First-principles data

formula & case & method & remark & Si···H separation of the attacked centre and the leaving atom [Å] & separation between the Si under attack and the incoming molecule's O [Å] & distance between the O of the molecule and the transferred H [Å] & separation between the leaving and transferred hydrogen atoms [Å] \\
\hline
hydrogenated amorphous silicon carbonitride (a-SiCN:H, 39 at.% H, Si$_{36}$N$_{22}$C$_{28}$H$_{54}$ cell) & reaction Si-H + H2O → Si-OH + H2 of one molecule with one Si-H bond, at one 1.49 Å bond picked as typical, with the attacked Si bonded to 1 H, 1 N and 2 C, and the leaving H to 1 Si, with the molecule beside it, before it reacts & r²SCAN+rVV10 & the glass is a bond-switching model & 1.49 & 5.80 & 0.98 & 6.46 \\